Simulation summary

GGA-PBEsol predicts that Al2TaNbO8 (Pnc2) (at a pressure of 12 GPa) (remark: doubtful) has an electron band mass of 0.93 m0.
HSE12s gives Ra2Sr2SiGe (P-4m2) an electron band mass of 0.16 m0.
MS1 predicts that La6MoO12 (R-3) (remark: doubtful) has an electron band mass of 5.79 m0.
GGA-PBEsol predicts that CdSc4Sb4Se (R3m) has an electron band mass of 0.36 m0.
HSE12s predicts that Ga3N2Sb (R32) has an electron band mass of 0.53 m0.
HSE06+D3 gives Ga3AlSe2S2 (P3m1) (uniaxial [1-100] strain of +2.4%, laterally clamped) an electron band mass of 0.50 m0.
DFT-LDA predicts that TaNiGa (F-43m) (remark: doubtful: the gap is so narrow that the bands may be inverted) has an electron band mass of 0.23 m0.
r2SCAN+D4 gives SOI2 (P2_1/m) (constrained to the SOBr2 lattice) an electron band mass of 1.22 m0.
GLLB-SC gives carbon dioxide phase III (-2.4% strain applied along the [100] axis) an electron band mass of 0.75 m0.
TM gives Cu4Al2InBS8 (C2) ((001)-plane biaxial strain: +1%, cell clamped out of plane) an electron band mass of 0.22 m0.
rev-vdW-DF2 predicts that WMo3Se8 (P-6m2) (-1% isotropic strain within the (0001) plane) has an electron band mass of 0.52 m0.
AM05 gives KAlTe2 (Cccm) an electron band mass of 0.62 m0.